Computed values

| Crystal | System | Theory | Remark | Result |
|---|---|---|---|---|
| interstitial Cl near the interface of amorphous SiO2 on amorphous InGaZnO4 | 0.1 Å into the amorphous InGaZnO4 from interface 2, bonded to 1 O at charge +1, bonded to 1 In + 1 Si at charge -1 | DFT-HSE06 | one site in one model; a metastable level; the glass itself may hold the carrier; this method missed its lab check; includes rebonding | unrelaxed trap level (0 → -1, initial-state geometry) above the valence band top of amorphous InGaZnO4 3.34 eV; energy gained by relaxing the defect in charge state -1 from the geometry of charge state 0 2.36 eV; total mass-weighted displacement, 0/-1 10.3 amu^½ Å |
| nitrogen on the oxygen site near the interface of a-Al2O3 on a-InGaZnO4 | 5.2 Å from interface 2 in a-Al2O3, coordinated by 3 Al | DFT-HSE06 | one site in one model; a nearby site is lower; a lower state of another sort isn't counted; includes a wider rearrangement of the stack; not converged with the cell's size; an unsure charge correction; this method missed its lab check; includes rebonding | unrelaxed trap level (+5 → +4, initial-state geometry) above the valence band top of amorphous InGaZnO4 3.06 eV; energy gained by relaxing the defect in charge state +4 from the geometry of charge state +5 1.70 eV; unrelaxed trap level (+4 → +5, initial-state geometry) above the valence band top of amorphous InGaZnO4 -0.07 eV; energy gained by relaxing the defect in charge state +5 from the geometry of charge state +4 1.43 eV; total mass-weighted displacement, +5/+4 6.8 amu^½ Å |